Simulation summary

Compound & Space group & Case & Method & Remark & Result \\
\hline
cubic ScAl & Pm$\bar{3}$m & Bi diffusion via vacancies, from Bi_Sc plus V_Sc, ground-state pair has Bi moved to the Al sublattice, rich-limit chemical potentials from the elements or vanishing vacancy formation energy, competing compounds neglected & PBEsol on r2SCAN geometries & the same calculation in r2SCAN missed its lab check; the whole cell distorts, so it may depend on the cell's size; may not be converged with the cell's size; an upper bound; diffusion in real samples may be far faster & E$_a$ for diffusion, equilibrium c$_v$, Sc-rich 2.26 eV; E$_a$ for diffusion, equilibrium c$_v$, Al-rich 1.32 eV \\
hexagonal ZrB$_2$ & P6/mmm & Ga diffusion via vacancies, substitutional on the Zr site, paired with a Zr vacancy, chemical potentials limited by the elemental phases or spontaneous vacancy formation, competing compounds neglected & PBEsol on r2SCAN geometries & the same calculation in r2SCAN missed its lab check; may not be converged with the cell's size; diffusion in real samples may be far faster & E$_a$ for diffusion, equilibrium c$_v$, Zr-rich 10.20 eV; E$_a$ for diffusion, equilibrium c$_v$, B-rich 6.95 eV \\
NbSi2 & P6222 & In migration by the vacancy mechanism, on Si's site, paired with a vacancy of Si, rich limits set by the pure elements or spontaneous vacancies, ignoring other compounds & optB86b-vdW on r2SCAN geometries & the same calculation in r2SCAN missed its lab check; diffusion in real samples may be far faster & E$_a$ for diffusion, equilibrium c$_v$, Nb-rich 2.28 eV; E$_a$ for diffusion, equilibrium c$_v$, Si-rich 3.08 eV \\
RhSi & Pnma & Sc migration by the vacancy mechanism, on Rh's site, paired with a vacancy of Rh, axes b < a < c, rich limits set by the pure elements or spontaneous vacancies, ignoring other compounds & PBEsol on r2SCAN geometries & the same calculation in r2SCAN missed its lab check; an upper bound; diffusion in real samples may be far faster & E$_a$ for diffusion, equilibrium c$_v$, Rh-rich 5.50 eV; E$_a$ for diffusion, equilibrium c$_v$, Si-rich 3.73 eV \\